Calculated properties

With HSE06-D3(BJ)//r2SCAN+rVV10, we obtain for the etch step (*O)3Si(OH) + SF4(g) → (*O)3SiF + SF3(OH)(g) (SF4 replacing OH) on amorphous SiO2 surface with 4.1 OH nm⁻² (site with one Si atom initially bonded to four O atoms (1.59, 1.61, 1.64, 1.65 Å), 1.45 nm² surface cell) (remark: not checked against measurements; one patch of a glass that a learned potential made; one site of one small amorphous model; the surface is metastable, as it has a lower form) an adsorption energy of the unreacted molecule (negative = exothermic) of -0.44 eV, a reaction energy at infinite separation of both reactants and products of -0.35 eV, a reaction energy from the separated reactants to the separated products, at the best site found of -0.55 eV and an energy of the adsorbed products relative to the separated reactants, before desorption of -0.58 eV.

Calculations on the reaction AlH3Cl* → AlH3* + Cl* on Al/Co-terminated CoAl(110) with harmonic transition-state theory on r2SCAN+rVV10//rev-vdW-DF2 (remark: the same calculation in rev-vdW-DF2 missed its lab check on barriers; the slab's lower magnetic state isn't used) yield a base-10 logarithm of the forward reaction rate constant in s⁻¹ at 200 °C of 12.4, a base-10 logarithm of the forward reaction rate constant in s⁻¹ at 300 °C of 12.4, a base-10 logarithm of the forward reaction rate constant in s⁻¹ at 400 °C of 12.5 and a log10(k_rev/s⁻¹) at 300 °C, per site at unit coverages of 9.4.

Calculations on the reaction Si-N + NH3 → Si-NH2 + H-N of one molecule with one Si-N bond in amorphous Si40O40N18C10H14 cell representing SiOCN with 11 at.% H (minimum from a search over such bonds) with r2SCAN+rVV10 (remark: barely checked against measurements; the glass is a bond-switching model; probably about 0.2 eV too low, to judge by coupled cluster on molecules) yield an energy of the transition state with respect to the separated reactants (free molecule and glass) of 0.35 eV.

With r²SCAN, we obtain for the asymmetric 48.2° grain boundary (5 -7 1)/(-1 -1 1) (Σ15) in fcc Al a r_max of the interstitial voids (to the nearest nucleus) of 2.20 angstrom.

With r2SCAN+rVV10, we obtain for EtI adsorbed on Si(100)-(2×1), with one OH and one H on each dimer, and every OH on the same side of the row (coverage 0.85 per nm², intact) a closest H···I hydrogen-bonding contact, surface O-H as donor of 2.53 angstrom, a largest change in I-C bond length on adsorption of 0.006 angstrom, a largest change in C-H bond length on adsorption of 0.001 angstrom and a maximum change in C–C bond length upon adsorption of 0.001 angstrom.

With ωB97M-V//ωB97X-D3(BJ), we obtain for elimination of neutral PH3 from gaseous InH3(PH3)⁻ (a loosely bound anionic complex) to form InH3⁻ (remark: not checked against measurements) a D(0 K) of 0.12 eV.

Calculations on D019 MoRh3 (space group P63/mmc, #194) (geometry optimized at the r²SCAN level) with GGA-PBEsol yield a Fermi velocity averaged over the Fermi surface of 4.24 ×10⁵ m/s.

With PBEsol ΔSCF on r2SCAN+rVV10 geometries, we obtain for a surface Ir atom (bonded to O and 9 Ir, and to O of the adsorbate; 1.1 Å below the adsorbate-free surface's top heavy atom; one of 2 alike) beside reacted H2O2 (split into 2 × OH (on Ir)) on O-covered Ir(111) (0.25 ML, fcc sites, 2×2) (at a coverage of 0.98/nm²) (remark: other products may be lower) an Ir 4f7/2 core-level binding energy (CLBE, Fermi-level reference, aligned to one measured peak) of 61.10 eV and an Ir 4f7/2 CLS relative to the substrate component of 0.29 eV.

Calculations on the gas-phase abstraction Pt(CH3)2(cod) + H → Pt(CH2)(CH3)(cod) + H2 (cod: 1,5-cyclooctadiene) with r2SCAN-D4//ωB97X-D3(BJ) (remark: the same calculation in ωB97M-V missed its lab check on transition metals' reaction enthalpies) yield a reaction enthalpy ΔHr (298 K) of -45.0 kJ/mol.

With RPBE-D3//r2SCAN+rVV10, we obtain for acetic acid adsorbed on bare α-Al2O3(0001) (coverage 0.73 per nm², intact) (remark: at best metastable, as a reacted form is lower in r2SCAN+rVV10) an energy of adsorption, negative when adsorption is favorable of -1.43 eV.

Calculations on the adsorbed H atom on suspended monolayer GeSe with the puckered, black-phosphorus-like structure with r2SCAN+rVV10+SOC (remark: one charge is never the lowest in HSE06 (negative U); such values missed their lab check) yield a (+/0) level relative to the valence band maximum of 0.87 eV, a (+/0) level's depth below the conduction band minimum of 0.69 eV, a (+1/0) charge transition level relative to the vacuum level of -4.10 eV, a (0/-) level relative to the valence band maximum of 0.74 eV, a (0/-) level's depth below the conduction band minimum of 0.82 eV and a (0/-1) charge transition level relative to the vacuum level of -4.23 eV.

Calculations on a non-defective In–O bond near the a-Al2O3/In2O3(001) (bixbyite) interface (0.6 Å into the bixbyite In2O3 from interface 2, total charge 0, reaction: In-O + H2 → In-H + H-O) with r2SCAN + harmonic transition-state theory (remark: one path at one site in one model; only H's modes are counted; no tunnelling; not checked against measurements) yield a forward H/D kinetic isotope effect at 125 °C of 2.2 and a forward H/D kinetic isotope effect at 400 °C of 2.1.

With r2SCAN+rVV10, we obtain for a free-standing (011) slab of polar orthorhombic (Pca21) Hf0.5Zr0.5O2 with 8 cation layers ([001] polar axis, alternating Hf/Zr cation planes, OH⁻ adsorption on the positive face and H⁺ adsorption on the negative face, 3 of each per 75 Å² (1×2) cell) (remark: not checked against measurements; it may have no barrier to the lower form; only metastable) a mean bond distance to the cations for 2-coordinate OH on the positively polarised face of 2.25 angstrom and a mean Bader charge on OH bonded to 2 cations at the positive polar face of -0.72 e.

With ωB97M-V//r2SCAN+rVV10, we obtain for HfI4 adsorbed on amorphous Si3N4 with 4.3 NH2 and 4.3 NH per nm² (coverage 0.86 per nm², intact) (remark: not checked against measurements; one small patch, and a learned potential made the glass; the surface is metastable, as it has a lower form; at best metastable, as a reacted form is lower in r2SCAN+rVV10) an energy of adsorption, negative when adsorption is favorable of -2.31 eV.

With HSE06 on HSE06+D3(BJ) geometries, we obtain for an O atom (bonded to 2 Hf at 1.98 to 2.00 Å with an angle of 103°; 0.0 Å from the defect's centre; 1.6 Å into the amorphous HfO2 from the interface) at an O dangling bond (backed by two Hf) (charge -1; 1.6 Å into the amorphous HfO2 from the interface) in a stack of a-HfO2 on monolayer WSe2 (remark: one small model of the interface) an IAO atomic charge of oxygen in the electronic ground state of -0.76 e.

Calculations on an O atom (bonded to 1 In, 1 Ga and 1 Zn; 3.48 Å from the defect) at interstitial H (charge -1; as a hydroxyl; nearest metals Zn at 2.4 Å, In at 2.6 Å, In at 2.6 Å, In at 2.9 Å and Zn at 3.2 Å) in a-InGaZnO4 at a low density of 4.75 g/cm³ with r²SCAN (remark: not checked against measurements; a learned potential made the glass; it may ionize in a larger cell; metals trap two of the electrons, and in HSE06 such forms are almost never as stable as charge +1; without the cell's charged background, about 0.2 eV higher per unit of positive charge; with the core hole its sign may differ) yield an initial-state ΔBE(O 1s) vs. the O mean in the defect-free film of -0.20 eV and an initial-state oxygen 1s core-electron binding energy minus that of the same atom without the defect of -0.06 eV.

Calculations on substitutional technetium on the hafnium site in monoclinic HfO2 (net spin 1 μB at charge -2 and 0 μB at charge -3) with HISS (remark: one charge is never the lowest (negative U)) yield a configuration-coordinate difference ΔQ between the q = -2 and q = -3 equilibrium geometries of 6.78 amu^½ Å and a maximum displacement of any atom between the q = -2 and q = -3 geometries of 0.80 angstrom.

With ωB97X-D3(BJ), we obtain for gaseous SiCl2(NH2)⁺ (singlet, cation of: amidodichlorosilicon) a Hirshfeld partial charge on silicon of 0.66 e, a Hirshfeld partial charge on each chlorine atom of 0.10 e and an amido ligand charge (Hirshfeld) of 0.14 e.

With HSE06, we obtain for vacancy-assisted diffusion of substitutional N on C sites in 4H-carborundum (path: the lowest for long-range travel within one plane, charge -1) (remark: a rival form or path lies close; not checked against measurements) a migration volume (positive if pressure raises the barrier) of 3.8 Å^3, a slope of migration energy vs. tensile biaxial strain in the (001) plane of -297 meV/%, a (∂Em/∂ε)_min over orientations, uniaxial stress along [100], tension positive of -220 meV/% and a highest change in migration barrier per unit tensile strain over all orientations, uniaxial stress along [100] of -57 meV/%.

With HSE06 at r2SCAN's lattice, we obtain for B on Ge's site next to interstitial H in zinc-blende SiGe (space group F-43m) (an ordered alloy, charge 0, C3v symmetry, local vibrational mode: the highest of 6, an asymmetric B-H-Si stretch) (remark: rough, as the stretch pulls hard on its neighbours) a harmonic wavenumber for a supercell of 64 lattice sites with single-k-point sampling of 1943 cm-1.

Calculations on half-Heusler MgPdSb (space group F-43m, #216) (geometry optimized at the r²SCAN level) with LAK yield a ρ₀λ figure of merit in the constant-mean-free-path approximation of 11.4 ×10⁻¹⁶ Ω m².

Calculations on the F_O defect in a-In-Ga-Zn-O with a cation ratio of In:Ga:Zn = 4:2:3 (relative to half a molecule each of F2 and O2, electron chemical potential at the CBM, O site originally bonded to In at 2.07, 2.10 and 2.17 Å) with DD-PBE0 (remark: a learned potential made the glass; not checked against measurements; one site in one model; the ion has left its site, so it's more like an interstitial near a neutral vacancy) yield a defect formation energy, q = -1 of -0.14 eV.

With HISS, we obtain for interstitial H near the interface of SiO2 on Si(110) (7.7 Å into the Si from interface 1, bonded to 2 Si at charge +1, bonded to 1 Si at charge -1, Fermi level at the VBM of Si, against H2 molecules) (remark: one site in one model; not checked against measurements) a formation energy (q = +1) of 0.70 eV, a formation energy (q = 0) of 1.93 eV and a formation energy (q = -1) of 2.83 eV.

Calculations on the reaction Nb-O + H2O → Nb-OH + H-O of one molecule with one Nb-O bond in amorphous Nb2O5 (at one 2.05 Å bond picked as typical, with the attacked Nb bonded to 7 O, and the leaving O to 2 Nb at an angle of 110° to the bond, in the product) with r2SCAN+rVV10 (remark: a learned potential made the glass; other bonds change too; the attacked bond doesn't fully break) yield a Nb–O distance for the scissile bond (attacked to departing atom) of 2.14 angstrom, a separation between the Nb under attack and the incoming molecule's O of 2.20 angstrom, an interatomic distance between the reacting molecule's O and the migrating H of 3.66 angstrom and a distance of the transferred hydrogen atom from the leaving oxygen atom of 0.97 angstrom.

With RPBE, we obtain for a substitutional Cr impurity (CrRu) in Ru (ruthenium metal) (remark: the same calculation in PBEsol missed its lab check) a P_min, lowest principal value of the elastic dipole tensor Pij (P > 0 for expansion) of -3.4 eV, a median of the three elastic dipole tensor eigenvalues (positive when the crystal tends to expand) of -3.3 eV and a P1 (elastic dipole principal values ordered P1 ≥ P2 ≥ P3, positive for dilatation of the crystal) of -3.3 eV.

Calculations on gaseous AsHBr2 (name: dibromoarsine) with ωB97X-D3(BJ) yield a Hirshfeld partial charge on arsenic of 0.24 e, a Hirshfeld partial charge on hydrogen of 0.00 e and a Hirshfeld partial charge on each bromine atom of -0.12 e.

With optB88-vdW//rev-vdW-DF2, we obtain for *SiH4 → *SiH3 + *H on Mo(110) predosed with oxygen to 8.0 atoms nm⁻² (1.12 nm² surface supercell) (remark: the same calculation in rev-vdW-DF2 missed its lab check on clean surfaces' barriers; the layer rearranges into a higher form than its reference, and a lower one may exist; the clean surface's value is doubtful; the top lies below the separated reactants or products) an ETS(covered) − ETS(clean), both relative to the gas phase of 0.58 eV.

With binary-encounter-Bethe (BEB) theory on Hartree-Fock orbitals with an ωB97M-V threshold, we obtain for gaseous GeF2 (name: difluorogermylene) (remark: not checked against measurements) an electron-impact ionization rate constant (Maxwellian EEDF, Te = 2 eV) of 3.8e-17 m³/s, an electron-impact ionization rate constant (Maxwellian EEDF, Te = 3 eV) of 4.2e-16 m³/s, an electron-impact ionization rate constant (Maxwellian EEDF, Te = 5 eV) of 3.6e-15 m³/s and an electron-impact ionization rate constant (Maxwellian EEDF, Te = 10 eV) of 2.3e-14 m³/s.

Calculations on the gas-phase dissociative ionization e⁻ + Hacac → CH3CCHC(O)CH3 + OH⁺ + 2 e⁻ (parent molecule: acetylacetone (enol)) with B2GP-PLYP-D3(BJ)//ωB97X-D3(BJ) (remark: this method's mean absolute error is over its lab check's limit) yield a thermochemical threshold Eth(0 K) of 18.04 eV.

Calculations on Zn0.67Mg0.33O:Se (wurtzite, 8.33% of anion sites substituted) (single-domain, fully relaxed Zn32Mg16O44Se4 supercell, one special quasi-random structure) with HSE06 (remark: not checked against measurements) yield an elastic constant C11 of 190 GPa, an elastic constant C12 of 102 GPa, an elastic constant C13 of 90 GPa, an elastic constant C33 of 189 GPa and an elastic constant C44 of 44 GPa.

Calculations on polar orthorhombic (Pca21) HfO2 with Sc on 6.25% of the cation sites and compensating vacancies on 1.56% of the O sites ((111) film at +2% biaxial strain, one quasi-random Hf30Sc2O63 cell, single domain, axis 1 the long one and 3 along the polarization as counted from fluorite) with r2SCAN+rVV10 (remark: not checked against measurements) yield a d33,f (clamped film, out-of-plane) of 0.06 pm/V.

Calculations on the gas-phase ion-pair formation e⁻ + SnHEt → SnEt⁺ + H⁻ + e⁻ with PBE0-D3(BJ)//ωB97X-D3(BJ) (remark: not checked against measurements) yield a thermochemical threshold Eth(0 K) of 8.63 eV.